Relaxed structures from a DFT study of CHCCC adsorbed on Sc/Si-terminated ScSi(010) (axes c < a < b)

They can include metastable forms and reference structures, such as a clean host or a free molecule. Learned potentials proposed many of the starting structures, and made any amorphous part.

A slab (C4HSc32Si32), relaxed in rev-vdW-DF2 with the first 32 atoms held:
69
Lattice="10.8048 0 0 -0.896 10.7675 0 0 0 25" pbc="T T F"
Sc 0.619 0.673 6
Sc 6.022 0.673 6
Sc 3.096 3.365 6
Sc 8.499 3.365 6
Sc 0.171 6.057 6
Sc 5.574 6.057 6
Sc 2.648 8.749 6
Sc 8.051 8.749 6
Si 3.321 0.673 6.562
Si 8.723 0.673 6.562
Si 0.395 3.365 6.562
Si 5.798 3.365 6.562
Si 2.873 6.057 6.562
Si 8.275 6.057 6.562
Si -0.053 8.749 6.562
Si 5.35 8.749 6.562
Si 4.559 2.019 8.182
Si 9.961 2.019 8.182
Si 1.634 4.711 8.182
Si 7.036 4.711 8.182
Si 4.111 7.403 8.182
Si 9.514 7.403 8.182
Si 1.186 10.095 8.182
Si 6.588 10.095 8.182
Sc 1.858 2.019 8.744
Sc 7.26 2.019 8.744
Sc 4.335 4.711 8.744
Sc 9.738 4.711 8.744
Sc 1.41 7.403 8.744
Sc 6.812 7.403 8.744
Sc 3.887 10.095 8.744
Sc 9.289 10.095 8.744
Sc 4.554 2.041 10.916
Sc 9.996 2.024 10.943
Sc 7.044 4.723 10.949
Sc 4.105 7.369 10.944
Sc 9.499 7.41 10.947
Sc 1.133 10.109 10.909
Sc 6.6 10.059 10.931
Sc 1.666 4.713 10.976
Si 7.305 2.065 11.447
Si 3.823 10.082 11.417
Si 1.873 2.031 11.538
Si 9.759 4.719 11.511
Si 1.394 7.399 11.468
Si 6.806 7.388 11.531
Si 9.272 10.105 11.531
Si 4.356 4.704 11.556
Si 6.073 0.622 12.824
Si 2.549 8.801 12.993
Si 0.622 0.688 13.194
Si 3.113 3.411 13.195
Si 8.511 3.361 13.165
Si 5.63 5.973 13.161
Si 0.225 6.076 13.187
Si 8.034 8.744 13.191
Sc 8.672 0.68 13.619
Sc 0.406 3.379 13.614
Sc 8.313 6.048 13.606
Sc -0.055 8.764 13.594
Sc 3.452 0.701 13.674
Sc 5.231 8.678 13.713
Sc 5.793 3.059 13.778
Sc 3.012 6.321 13.847
C 5.574 0.964 14.667
C 4.37 10.461 15.162
C 4.04 7.915 15.521
C 4.167 9.263 15.645
H 4.138 7.262 16.404

A slab (C4HSc32Si32), relaxed in rev-vdW-DF2 with the first 32 atoms held:
69
Lattice="10.8048 0 0 -0.896 10.7675 0 0 0 25" pbc="T T F"
Sc 0.619 0.673 6
Sc 6.022 0.673 6
Sc 3.096 3.365 6
Sc 8.499 3.365 6
Sc 0.171 6.057 6
Sc 5.574 6.057 6
Sc 2.648 8.749 6
Sc 8.051 8.749 6
Si 3.321 0.673 6.562
Si 8.723 0.673 6.562
Si 0.395 3.365 6.562
Si 5.798 3.365 6.562
Si 2.873 6.057 6.562
Si 8.275 6.057 6.562
Si -0.053 8.749 6.562
Si 5.35 8.749 6.562
Si 4.559 2.019 8.182
Si 9.961 2.019 8.182
Si 1.634 4.711 8.182
Si 7.036 4.711 8.182
Si 4.111 7.403 8.182
Si 9.514 7.403 8.182
Si 1.186 10.095 8.182
Si 6.588 10.095 8.182
Sc 1.858 2.019 8.744
Sc 7.26 2.019 8.744
Sc 4.335 4.711 8.744
Sc 9.738 4.711 8.744
Sc 1.41 7.403 8.744
Sc 6.812 7.403 8.744
Sc 3.887 10.095 8.744
Sc 9.289 10.095 8.744
Sc 4.562 1.975 10.941
Sc 7.044 4.685 10.902
Sc 4.09 7.402 10.935
Sc 9.534 7.41 10.938
Sc 1.192 10.092 10.942
Sc 9.955 2.036 10.952
Sc 1.591 4.706 10.952
Sc 6.581 10.111 10.959
Si 4.275 4.628 11.449
Si 6.856 7.439 11.408
Si 1.855 2.017 11.497
Si 7.253 2.013 11.525
Si 9.719 4.73 11.528
Si 1.401 7.394 11.539
Si 3.9 10.074 11.534
Si 9.289 10.105 11.501
Si 5.575 6.032 12.777
Si 2.639 8.77 13.144
Si 8.062 8.772 13.133
Si 0.617 0.685 13.171
Si 6.025 0.654 13.206
Si 3.102 3.357 13.153
Si 8.501 3.375 13.165
Si 0.117 6.068 13.172
Sc 3.308 0.686 13.597
Sc 8.723 0.68 13.604
Sc 0.419 3.385 13.628
Sc 5.816 3.441 13.623
Sc -0.059 8.757 13.607
Sc 8.067 6.082 13.702
Sc 5.366 8.516 13.742
Sc 2.888 6.091 13.823
C 6.088 6.237 14.629
C 4.869 6.675 15.177
C 3.807 6.361 15.913
C 2.545 6.013 16.018
H 1.918 5.94 16.905

A slab (C4HSc32Si32), relaxed in rev-vdW-DF2 with the first 32 atoms held:
69
Lattice="10.8048 0 0 -0.896 10.7675 0 0 0 25" pbc="T T F"
Sc 0.619 0.673 6
Sc 6.022 0.673 6
Sc 3.096 3.365 6
Sc 8.499 3.365 6
Sc 0.171 6.057 6
Sc 5.574 6.057 6
Sc 2.648 8.749 6
Sc 8.051 8.749 6
Si 3.321 0.673 6.562
Si 8.723 0.673 6.562
Si 0.395 3.365 6.562
Si 5.798 3.365 6.562
Si 2.873 6.057 6.562
Si 8.275 6.057 6.562
Si -0.053 8.749 6.562
Si 5.35 8.749 6.562
Si 4.559 2.019 8.182
Si 9.961 2.019 8.182
Si 1.634 4.711 8.182
Si 7.036 4.711 8.182
Si 4.111 7.403 8.182
Si 9.514 7.403 8.182
Si 1.186 10.095 8.182
Si 6.588 10.095 8.182
Sc 1.858 2.019 8.744
Sc 7.26 2.019 8.744
Sc 4.335 4.711 8.744
Sc 9.738 4.711 8.744
Sc 1.41 7.403 8.744
Sc 6.812 7.403 8.744
Sc 3.887 10.095 8.744
Sc 9.289 10.095 8.744
Sc 4.56 2.032 10.934
Sc 1.604 4.661 10.94
Sc 4.131 7.384 10.933
Sc 9.501 7.401 10.935
Sc 1.171 10.107 10.899
Sc 6.634 10.128 10.94
Sc 9.968 2.014 10.959
Sc 7.026 4.72 10.961
Si 1.355 7.332 11.432
Si 3.951 10.154 11.43
Si 1.868 2.002 11.522
Si 7.261 2.034 11.507
Si 4.278 4.677 11.496
Si 9.722 4.709 11.506
Si 6.841 7.463 11.498
Si 9.306 10.086 11.522
Si 2.633 8.763 12.728
Si 5.573 6.057 12.955
Si 0.624 0.668 13.165
Si 6.033 0.672 13.174
Si 3.083 3.321 13.205
Si 8.49 3.373 13.206
Si 0.175 6.047 13.177
Si 8.092 8.766 13.208
Sc 8.725 0.682 13.601
Sc 5.777 3.347 13.586
Sc 0.386 3.362 13.6
Sc 8.292 6.078 13.585
Sc 3.311 0.509 13.666
Sc 2.936 6.114 13.664
Sc 5.291 8.682 13.665
Sc 0.111 8.773 13.665
C 2.311 9.073 14.599
C 5.183 6.405 14.809
C 3.27 8.174 15.023
C 4.199 7.316 15.28
H 5.774 5.866 15.567

A slab (C4HSc32Si32), relaxed in rev-vdW-DF2 with the first 32 atoms held:
69
Lattice="10.8048 0 0 -0.896 10.7675 0 0 0 25" pbc="T T F"
Sc 0.619 0.673 6
Sc 6.022 0.673 6
Sc 3.096 3.365 6
Sc 8.499 3.365 6
Sc 0.171 6.057 6
Sc 5.574 6.057 6
Sc 2.648 8.749 6
Sc 8.051 8.749 6
Si 3.321 0.673 6.562
Si 8.723 0.673 6.562
Si 0.395 3.365 6.562
Si 5.798 3.365 6.562
Si 2.873 6.057 6.562
Si 8.275 6.057 6.562
Si -0.053 8.749 6.562
Si 5.35 8.749 6.562
Si 4.559 2.019 8.182
Si 9.961 2.019 8.182
Si 1.634 4.711 8.182
Si 7.036 4.711 8.182
Si 4.111 7.403 8.182
Si 9.514 7.403 8.182
Si 1.186 10.095 8.182
Si 6.588 10.095 8.182
Sc 1.858 2.019 8.744
Sc 7.26 2.019 8.744
Sc 4.335 4.711 8.744
Sc 9.738 4.711 8.744
Sc 1.41 7.403 8.744
Sc 6.812 7.403 8.744
Sc 3.887 10.095 8.744
Sc 9.289 10.095 8.744
Sc 4.561 2.017 10.921
Sc 9.959 2.064 10.928
Sc 1.648 4.697 10.933
Sc 7.056 4.677 10.948
Sc 4.066 7.401 10.928
Sc 1.222 10.078 10.948
Sc 6.55 10.13 10.906
Sc 9.5 7.415 10.968
Si 6.733 7.346 11.446
Si 9.339 10.179 11.446
Si 1.865 1.999 11.497
Si 4.355 4.706 11.497
Si 9.741 4.729 11.502
Si 1.392 7.398 11.502
Si 7.245 1.996 11.582
Si 3.909 10.111 11.582
Si 7.948 8.844 12.782
Si 3.134 3.33 13.139
Si 0.212 6.019 13.099
Si 0.677 0.645 13.182
Si 8.534 3.416 13.166
Si 5.606 6.002 13.182
Si 2.601 8.709 13.166
Si 6.143 0.561 13.594
Sc 3.387 0.655 13.606
Sc 8.787 0.69 13.589
Sc 5.821 3.3 13.606
Sc 0.43 3.356 13.581
Sc 2.884 6.023 13.581
Sc 5.338 8.683 13.591
Sc 8.368 6.218 13.779
Sc -0.203 8.642 13.778
C 7.428 9.321 14.579
C 6.386 10.281 14.9
C 8.347 8.475 15.23
C 9.276 7.62 15.428
H 6.154 10.497 15.952

A slab (C4HSc32Si32), relaxed in rev-vdW-DF2 with the first 32 atoms held:
69
Lattice="10.8048 0 0 -0.896 10.7675 0 0 0 25" pbc="T T F"
Sc 0.619 0.673 6
Sc 6.022 0.673 6
Sc 3.096 3.365 6
Sc 8.499 3.365 6
Sc 0.171 6.057 6
Sc 5.574 6.057 6
Sc 2.648 8.749 6
Sc 8.051 8.749 6
Si 3.321 0.673 6.562
Si 8.723 0.673 6.562
Si 0.395 3.365 6.562
Si 5.798 3.365 6.562
Si 2.873 6.057 6.562
Si 8.275 6.057 6.562
Si -0.053 8.749 6.562
Si 5.35 8.749 6.562
Si 4.559 2.019 8.182
Si 9.961 2.019 8.182
Si 1.634 4.711 8.182
Si 7.036 4.711 8.182
Si 4.111 7.403 8.182
Si 9.514 7.403 8.182
Si 1.186 10.095 8.182
Si 6.588 10.095 8.182
Sc 1.858 2.019 8.744
Sc 7.26 2.019 8.744
Sc 4.335 4.711 8.744
Sc 9.738 4.711 8.744
Sc 1.41 7.403 8.744
Sc 6.812 7.403 8.744
Sc 3.887 10.095 8.744
Sc 9.289 10.095 8.744
Sc 4.552 2.029 10.946
Sc 9.978 2.002 10.934
Sc 4.093 7.418 10.92
Sc 9.501 7.408 10.946
Sc 1.201 10.079 10.921
Sc 1.639 4.7 10.954
Sc 7.02 4.725 10.965
Sc 6.598 10.089 10.954
Si 1.878 2.012 11.501
Si 7.215 1.966 11.452
Si 4.317 4.716 11.504
Si 9.786 4.759 11.452
Si 1.393 7.387 11.513
Si 6.803 7.419 11.504
Si 3.899 10.111 11.513
Si 9.296 10.074 11.501
Si 8.511 3.353 12.815
Si 0.69 0.607 13.067
Si 5.494 6.128 13.078
Si 6.033 0.705 13.191
Si 3.096 3.37 13.181
Si 0.138 6.042 13.191
Si 8.044 8.748 13.181
Si 2.645 8.75 13.158
Sc 3.336 0.667 13.597
Sc 2.849 6.067 13.604
Sc -0.047 8.732 13.597
Sc 5.336 8.77 13.604
Sc 8.838 0.796 13.714
Sc 0.282 3.239 13.712
Sc 5.862 3.503 13.75
Sc 8.14 5.981 13.748
C 8.777 3.109 14.723
C 9.747 2.217 15.217
C 7.824 3.986 15.262
C 6.893 4.838 15.445
H 9.878 2.094 16.303
